Simulation summary

[HSE06+D3] C5H13Cl3N2Mn in P21: average Mn-site bond length (5 nearest neighbors) = 2.364 Å
[AM05] Ga4AlN2Sb3 in R3m: density of states N(E) averaged over approximately E_F ± 0.2 eV = 0.170 states/eV per atom
[DFT-r2SCAN] ZnS (zinc sulfide) in P63mc, under an applied pressure of 5 GPa: dilatation ΔV/V = -5.459 %
[DFT-r2SCAN] MgZn2O3 in P-3m1, (0001)-plane biaxial strain: -0.8%: volume per atom = 9.5 Å³/atom
[DFT-r2SCAN] VNi in Pmma: ΔH_f = -0.18 eV atom⁻¹
[HISS] TiCu5 in F-43m, +1% uniaxial deformation along [110]: density of states N(E) averaged over approximately E_F ± 0.2 eV = 0.452 states/eV per atom, E_strained − E_unstrained = 0.696 meV/atom, longitudinal stress in uniaxial tension (+) or compression (−) = 1.735 GPa
[DFT-r2SCAN] BaMgAg2Al in I-4m2, -1% uniaxial strain along [110]: a = 4.517 Å, unit-cell parameter c = 12.22 Å, density = 5.385 g/cm³, ⟨d_NN⟩ = 2.894 Å, minimum first-shell distance around Ag = 2.741 Å, largest Ag–ligand distance in the first coordination shell = 3.007 Å
[MACE-MPA-0 (machine-learned potential)] Mn3Ag5 in P2/m: ΔH_f = 0.22 eV atom⁻¹
[TPSS] Se (selenium) in P42/mnm, under an applied pressure of 4 GPa: theoretical band gap = 0.00 eV [expt.: Se (P3121) at ambient pressure: band gap = 1.8 eV (298 K)]
[DFT-PBEsol] Au3Cd4 in I4/mmm: lowest ω_opt(Γ) (< 0 if imaginary) = 42.14 1/cm
[PET-OMAD-S (machine-learned potential)] ordered ZrSi0.5Ge1.5 in C2: volume per atom = 17.3 Å³/atom
[DFT-PBEsol] RhCo6Pt in P4/mmm, (100)-plane biaxial strain: -1.5% (remark: doubtful): E_strained − E_unstrained = 4.799 meV/atom